Calculated properties

compound, space group, case, theory, remark, result
SnSiO4, Cmmm, "(010) surface, 12.9 Å film", DFT-PBEsol, -, computed band-gap energy 1.54 eV
O3-type sodium chromium disulfide(11-20) slab, -, 3.5 Å film, BLYP, -, largest local spin magnetic moment μ_spin 2.851 μ_B
BeSnP2, -, "(110)-oriented film, about 10 Å thick (on the ordered crystal's own axes), with Sb for the outermost P", DFT-PBEsol, -, electron affinity χ 4.21 eV
Sb2SSeI2, Pmc21, -, MACE-MPA-0+D3(BJ) (machine-learned potential), -, arithmetic mean of the Voigt and Reuss shear moduli 10.33 GPa; polycrystalline Young's modulus (Hill) 26.75 GPa; VRH Poisson's ratio 0.294
HfZrGeTiO8, I-4, -, DFT-r2SCAN, -, crystal density 6.930 g/cm^3; average nearest-neighbour interatomic distance 1.926 Å; unit cell dimension a 4.962 Å; c-axis length 10.09 Å; average distance from Zr to its 4 nearest neighbors 2.064 Å; average distance from Ge to its 4 nearest neighbors 1.773 Å
YSc2In2N5(010) slab, Imm2, 9.2 Å film, PW91, -, IP 3.95 eV
TaMoN2, P-3m1, -, DFT-PBE, -, DOS within ~0.4 eV of E_F 0.392 states/eV per atom
NbWO4, Cmmm, -, PET-MAD-S 1.6 (machine-learned potential), -, average volume per atom 11.4 Å³ per atom
Pb2SnGeCl8, P2/m, -, optB88-vdW, -, effective mass of electrons 0.52 mₑ
Li16Nb2N8O, R-3, "neutral vacant N site (site 1 of 2), 27-atom cell", vdW-DF, -, computed largest energy gap near the Fermi level 1.431 eV; computed gap between the highest occupied and lowest unoccupied levels 0.000 eV
NbWMo2S8, P3m1, "neutral vacant S site (site 6 of 8), 36-atom cell", PBE+D3(BJ), -, average displacement of first-nearest-neighbor atoms away from the defect site 0.002 Å; maximum host-atom displacement Δr_max 0.083 Å
Sr2TiSnO6, Fm-3m, -, DFT-PBEsol, -, computed band-gap energy 3.03 eV
Pb3S2Se, P2/m, "P substitutional on Se, 1 in 4", DFT-PBEsol, -, unit cell dimension a 7.268 Å; b lattice parameter 4.169 Å; c-axis length 10.33 Å; average of the 6 shortest interatomic distances from the doping site 2.881 Å; atomic volume change ΔΩ/Ω_0 -2.002 %
CuAl3(010) slab, C2/m, 7.0 Å film, DFT-PBEsol, -, workfunction 4.24 eV
TiBr2Cl2, C2, -, MACE-MPA-0 (machine-learned potential), doubtful: it includes the strain energy of another functional's geometry, mixing enthalpy with respect to C2/c TiCl4 and C2/c TiBr4 -3.700 meV atom⁻¹
ZrNbBSi(11-20) slab, R3m, 6.8 Å film, RPBE, -, workfunction 3.90 eV